Simulation summary

Q: What does r2SCAN ΔSCF on r2SCAN+rVV10 geometries give for a Mo atom (bonded to 2 O and 2 Cl, and to 2 C of the surface) of intact adsorbed MoO2Cl2 on unpassivated diamond (100) 2×1 with symmetric dimers (adsorbed at a surface density of 0.99 × 10¹⁴ per cm²) (remark: not checked against measurements; partly dissociated, with a bond stretched by over 18%; less sure for a transition metal in a compound)?
A: The ΔE_initial(Mo 3d5/2) relative to Mo bonded to 2 O and 2 Cl in MoO₂Cl₂(g) is -0.59 eV.

Task: estimate the r2SCAN ΔSCF on r2SCAN+rVV10 geometries result for a Mo atom (in Cl4Mo; bonded to 4 Cl, and to 4 Pd of the surface) of the adsorbed product of the step MoCl5 → MoCl4* + Cl* on bare Pd(111) (coverage 0.95 per nm²) (remark: not checked against measurements; may be in another magnetic state; the product may have lower forms; less sure for a transition metal in a compound).
Answer: initial-state part of the Mo 3d5/2 shift (relative to Mo bonded to 6 C in gaseous hexacarbonylmolybdenum, after adding the adsorbate-free surface's work function) 2.63 eV